Calculated properties

Compound & Method & Remark & Result \\
\hline
elementary step BBB* + * → B2* + B* on Rh(211) & optB88-vdW//rev-vdW-DF2 & the same calculation in rev-vdW-DF2 missed its lab check; the surface itself rearranges; the saddle has no imaginary mode on a rigid slab & activation energy from the adsorbed reactant 0.30 eV \\
elementary step *NO → *N + *O on the Si-terminated (10-12) surface of NbSi2 & rev-vdW-DF2 & this method missed its lab check; the surface itself rearranges & activation energy from the adsorbed reactant 0.39 eV \\
the reaction Sc(CH3CH(CH2)CH3)Cp2* → ScCp2* + CH3CH(CH2)CH3* on Al/Sc-terminated Al3Sc(111) & optB88-vdW//rev-vdW-DF2 & the same calculation in rev-vdW-DF2 missed its lab check; a pose with a barely broken bond is lower & activation energy from the adsorbed reactant 0.21 eV \\
elementary step CH3C(CH2)CH3* + * → CH3C(CH)CH3* + H* on Mo(110) & RPBE//rev-vdW-DF2 & - & activation energy from the adsorbed reactant 0.53 eV; apparent activation energy relative to the gas-phase reactant 0.15 eV \\
splitting of an adsorbed C2H6 molecule into 2 CH3 adspecies on Ir(211) & optB88-vdW//rev-vdW-DF2 & the same calculation in rev-vdW-DF2 missed its lab check & activation energy from the adsorbed reactant 1.45 eV; apparent activation energy relative to the gas-phase reactant 1.06 eV \\
SiHI2(a) → SiHI(a) + I(a) on the Si-terminated (111) face of CoSi2 & optB88-vdW//rev-vdW-DF2 & the same calculation in rev-vdW-DF2 missed its lab check & activation energy from the adsorbed reactant 0.06 eV \\
CCCCC(a) → CCC(a) + C2(a), IrAl(110), Al/Ir termination & rev-vdW-DF2 & this method missed its lab check & activation energy from the adsorbed reactant 1.23 eV \\
fragmentation of adsorbed CH3CCH into CH3C and CH adspecies on Al-terminated Al3Ti(110) & RPBE//rev-vdW-DF2 & - & activation energy from the adsorbed reactant 0.92 eV; apparent activation energy relative to the gas-phase reactant -0.16 eV \\
formation of cyclo[C(CH2CH2)CH(O)CHCHCHCH]* and H* from cyclo[C(CH2CH3)CH(O)CHCHCHCH]* on the Ru(10-11) facet & rev-vdW-DF2 & this method missed its lab check & activation energy from the adsorbed reactant 0.57 eV \\
the reaction CH2* → CH* + H* on Si/Ti-terminated C54-TiSi2(131) (axes a < b < c) & r2SCAN+rVV10//rev-vdW-DF2 & the same calculation in rev-vdW-DF2 missed its lab check & activation energy from the adsorbed reactant 0.88 eV \\
CH3NCH2(a) → CH3NCH(a) + H(a) on the Si-terminated (10-12) face of TaSi2 & optB88-vdW//rev-vdW-DF2 & the same calculation in rev-vdW-DF2 missed its lab check & activation energy from the adsorbed reactant 0.86 eV; apparent activation energy relative to the gas-phase reactant -1.08 eV \\
decomposition of SiH3SiH2SiH2* to SiH2SiH2* + SiH3* on the Si-terminated (10-11) facet of hexagonal-phase MoSi2 & rev-vdW-DF2 & this method missed its lab check; a bond is so stretched that an adsorbate may be little more than its pieces; only an estimate, as no saddle converged; further bonds break past the saddle & activation energy from the adsorbed reactant 0.79 eV \\
the reaction Ti(NH3)Cl3* → TiCl3* + NH3* on N/Ti-terminated TiN(100) & rev-vdW-DF2 & this method missed its lab check & activation energy from the adsorbed reactant 0.79 eV \\
decomposition of chemisorbed or physisorbed CHNCC to surface-bound CCNC and H on Al/Co-terminated CoAl(110) & optB88-vdW//rev-vdW-DF2 & the same calculation in rev-vdW-DF2 missed its lab check; the program warned about an electronic state & activation energy from the adsorbed reactant 0.63 eV \\
decomposition of chemisorbed or physisorbed SiH2F2 to surface-bound SiHF2 and H on Co/Si-terminated CoSi(100) & RPBE//rev-vdW-DF2 & it probably has a faster way to split & activation energy from the adsorbed reactant 0.38 eV; apparent activation energy relative to the gas-phase reactant -0.28 eV \\
fragmentation of adsorbed SiH3SiH2SiH2 into SiH3SiH2 and SiH2 adspecies on Si-terminated Mo3Si(110) & rev-vdW-DF2 & this method missed its lab check; an adsorbate has partly split; further bonds break past the saddle & activation energy from the adsorbed reactant 0.30 eV \\